DFT results

## hydroxylated m-HfO₂(-111) with terminal and bridging OH coverages of 2.3 and 2.3 nm⁻², Si atom (bonded to 3 H, and to O of the surface) of intact adsorbed SiH4, adsorbate coverage of 0.76 per nm²
r²SCAN on r²SCAN+rVV10 geometries results
Bader charge of Si (ground state): 2.76 e
Bader charge of Si (with the core hole, counting its charge): 2.10 e
adsorbate's gain of Bader electrons with the core hole (which overstates the charge transfer): 0.61

## the gas-phase dissociative electron attachment e⁻ + WH2F3 → WHF3⁻ + H
r²SCAN-D4//ωB97X-D3(BJ) results
remark: not checked against measurements; a ground state's spin is unsure
thermochemical threshold energy at 0 K: 0.98 eV

## vacant S site near the amorphous HfO₂/monolayer WS₂ interface, depth 1.5 Å in the WS₂ monolayer from interface 1, 3 W neighbours
r²SCAN+rVV10 results
remark: one site in one model; the same calculation in HSE06 missed its lab check
transition level above valence band of monolayer WS2 (0/-1): 1.34 eV

## Ru(0001), with a quarter layer of O in hcp hollows (2×2), after adsorbing 11.9 Cl per nm², reaction 1/2 Cl2(g) → Cl(surface), 1.01 nm² cell
rev-vdW-DF2//r²SCAN+rVV10 results
remark: r2SCAN+rVV10 missed its lab check; a rebuilt layer, which a real surface needn't reach
mean reaction energy (from zero up to this coverage): -1.26 eV
mean reaction energy (from 7.9 per nm² up to this coverage): -0.02 eV

## one O2 molecule on free-standing monolayer 1H-MoS2 with one S vacancy in the upper face
RPBE-D3(0) on r²SCAN+rVV10 geometries results
remark: r2SCAN+rVV10 missed its lab check on the few such cases measured; bonds of the sheet break open; one such state, which may not be the lowest
energy relative to the free gas (dissociated and chemisorbed): -2.90 eV

## TiCl4 adsorbed on N/Ti-terminated TiN(100)
detailed balance with unit sticking on rev-vdW-DF2 results
remark: this method missed its lab check on binding energies
log10 of the desorption rate constant in s⁻¹ (200 °C): -21.9
log10 of the desorption rate constant in s⁻¹ (300 °C): -15.0
log10 of the desorption rate constant in s⁻¹ (400 °C): -10.1

## (O₂)_i in a-GaZnO (Ga:Zn = 1:5), next to a cavity, relaxed structure at charge 0: triplet-state O₂, first O not metal-bound, second O bound to Zn at 2.47 Å, EF = EC, O₂ gas reference
DD-PBE0 results
remark: a learned potential made the glass; not checked against measurements, and a related check on crystals missed; without dispersion; one site in one model
formation energy (charge 0): 1.20 eV
formation energy (charge -1): -0.22 eV

## gaseous InCl3(CO)⁺, doublet, cation of: carbonyltrichloroindium
ωB97X-D3(BJ) results
Hirshfeld charge on the In atom: 0.73 e
least positive Hirshfeld charge on one Cl atom: -0.10 e
most positive Hirshfeld charge on one Cl atom: 0.05 e
Hirshfeld charge on the carbonyl ligand: 0.26 e
Hirshfeld spin population on the In atom: 0.01
lowest Hirshfeld spin population on one Cl atom: 0.00

## amorphous InGaZnO4 of low density (5.53 g/cm³), O atom (bonded to 1 In and 2 Ga; 3.80 Å from the defect) at an O vacancy holding one H (charge -1; as H on metal; the missing O was bonded to 3 In and 1 Zn; nearest metals In at 1.7 Å, Zn at 2.0 Å, In at 2.5 Å, In at 2.7 Å and In at 2.8 Å)
HSE06 on r²SCAN geometries results
remark: such values missed their lab check; a learned potential made the glass; it may ionize in a larger cell; metals trap two of the electrons, and in HSE06 such forms are almost never as stable as charge +1
quadrupole coupling C_Q of ¹⁷O: 6.18 MHz

## glassy Ga₂O₃, O atom (bonded to 3 Ga; 3.98 Å from the defect) at an O vacancy (charge +2; the missing O was bonded to 3 Ga; nearest metals Ga at 2.2 Å, Ga at 2.3 Å, Ga at 2.7 Å, Ga at 3.3 Å and Ga at 3.8 Å)
HSE06 on r²SCAN geometries results
remark: such values missed their lab check; a learned potential made the glass
quadrupole coupling C_Q of ¹⁷O: 4.29 MHz

## Ir(111) surface with a 1/4 ML (2×2) oxygen overlayer in fcc hollow sites, C atom (bonded to H, 2 C and Hf; one of 5 alike) of intact adsorbed HfCp(NMe2)3, adsorbate coverage of 0.98 per nm²
r²SCAN+rVV10 results
bond length C-H: 1.08 Å
shortest bond length C-C: 1.41 Å
longest bond length C-C: 1.42 Å
bond length C-Hf: 2.52 Å
height above the adsorbate-free surface's top heavy atom: 3.3 Å

## an intermediate of the gas-phase ligand exchange MoO2F2 + AlH3 → MoH(O)2F + AlH2F, singlet, with both the old and the new bonds
PBE0-D3(BJ)//ωB97X-D3(BJ) results
remark: not checked against measurements
enthalpy at 298 K relative to the separated reactants: -126.0 kJ/mol

## bare α-quartz SiO2(0001), closed by siloxane bridges, band of the C-H stretch of CH2 bonded to C and N (the higher in wavenumber of 2 such; one mode per cell) at the reacting site after the step Hf(NEtMe)4 → Hf(NEtMe)3* + NEtMe*, 1.4 nm² surface cell
r²SCAN+rVV10 results
remark: such values missed their lab check in r2SCAN+rVV10; the product may have lower forms
harmonic wavenumber: 2987 cm-1
anharmonic wavenumber (Morse estimate): 2847 cm-1
harmonic wavenumber with D in place of H: 2207 cm-1

## reaction [RuCl2(CO)3]2(g) + 8 SiHCl3(g) → Ru2Si3(s) + 5 SiCl4(g) + 6 CO(g) + 8 HCl(g)
optB88-vdW//rev-vdW-DF2 results
remark: this method missed its lab check, putting depositions too far uphill
electronic reaction energy: 7.10 eV
reaction free energy with each gas at 1 bar (200 °C): 0.40 eV
reaction free energy with each gas at 1 bar (300 °C): -0.88 eV
reaction free energy with each gas at 1 bar (400 °C): -2.15 eV

## clean bixbyite Y₂O₃(111), top Y atom (originally bonded to 5 O) carrying 3 Cl and 1 py (the surface has 3 H on its O atoms; py = pyridine), 1.94 nm² supercell
r²SCAN+rVV10 results
remark: a state may be metastable
Bader charge of the Y atom: 2.17 e
total Bader charge of the ligands: -2.39 e
outward displacement of the Y atom: 0.84 Å
length of the Y atom's shortest bond to the surface: 2.07 Å
number of the Y atom's remaining bonds to the surface: 3

## gaseous In(CF3), name: (trifluoromethyl)indium
ωB97M-V//ωB97X-D3(BJ) results
remark: not checked against measurements
vertical ionization energy: 8.76 eV
adiabatic ionization energy: 8.11 eV
vertical electron affinity: 0.68 eV
adiabatic electron affinity: 0.76 eV
anion vertical detachment energy: 0.81 eV

## zincite (ZnO), interstitial Cl (Clᵢ), atoms exchanged with reservoirs of the pure elements
rev-vdW-DF2 with HSE06 band edges results
remark: a lower state may be missing; not checked against measurements
formation energy with Fermi level in mid gap: 2.83 eV
most stable charge with Fermi level in mid gap: 1 e

## gas-phase reaction Al(CH3CH(CH2)CH3)2(MeCp) → Al(CH3CH(CH2)CH3)(MeCp)(CH3) + CH3CHCH2
transition-state theory on r²SCAN-D4//PBE0-D3(BJ) with Lindemann falloff results
remark: the same calculation in ωB97M-V missed its lab check on main-group rates; a bond opens before this saddle, over an unknown barrier
log10 of an upper bound on the rate constant in s⁻¹ (300 °C, in 100 Pa of N2): -1.3

## a single Ir adatom on Ta(110) under 1.5% of biaxial compression
RPBE results
remark: not checked against measurements
hopping diffusion barrier in the easiest direction: 0.725 eV

## the gas-phase dissociative electron attachment e⁻ + TiCp2Cl2 → TiCpCl2 + Cp⁻
PBE0-D3(BJ)//ωB97X-D3(BJ) results
remark: not checked against measurements
thermochemical threshold energy at 0 K: 0.51 eV

## Al(C₂H₅)₃I* → Al(C₂H₅)₂I* + C₂H₅* reaction on aluminum-terminated γ-TiAl(110)
RPBE//rev-vdW-DF2 results
activation barrier from the adsorbed reactant: 0.48 eV

## bare W(110), reaction HfCp(NMe2)3 → Hf(C5H5)(NMe2)2* + NMe2* (HfCp(NMe2)3 = (cyclopentadienyl)tris(dimethylamido)hafnium) at a full inhibitor layer of hexanethiol (bound by HexSH → C6H13S* + ½ H2; 6.1 per nm²), 1.48 nm² cell, gas at 10 Pa
transition-state theory on rev-vdW-DF2//r²SCAN+rVV10 results
remark: not checked against measurements; a structure isn't fully relaxed; a surface atom is drawn up, over an unknown barrier; from a constrained structure, not a true saddle; the final products' energy is unknown; with estimated vibrations
log10 of the net rate per site in s⁻¹, ignoring competing reactions (150 °C): -127.8
log10 of the net rate per site in s⁻¹, ignoring competing reactions (250 °C): -104.7
log10 of the net rate per site in s⁻¹, ignoring competing reactions (350 °C): -89.0

## the reactant complex of the gas-phase reaction MoCp2 + HOSiH2OSiH2OH → MoH(OSiH2OSiH2OH)Cp2, triplet; second reactant: a molecular model of a pair of neighbouring silanols; surface modeled: silica
ωB97X-D3(BJ) results
entropy at 298 K and 1 bar relative to the separated reactants: -182.2 J/(mol K)
total Hirshfeld charge on the first reactant's atoms: 0.14 e
net spin population on the first reactant's atoms: 1.93

## B19 Mg₀.₅Cd₀.₅, after r2SCAN structural relaxation, unit cell with b < a < c
HSE06 results
ballistic conductance per area (across the (001) plane): 0.516 ×10¹⁵ S/m²
ballistic conductance per area (across the (100) plane): 0.554 ×10¹⁵ S/m²
ballistic conductance per area (across the (010) plane): 0.621 ×10¹⁵ S/m²
ballistic conductance per area (across the (110) plane): 0.618 ×10¹⁵ S/m²
ballistic conductance per area (across the (101) plane): 0.541 ×10¹⁵ S/m²
ballistic conductance per area (across the (011) plane): 0.585 ×10¹⁵ S/m²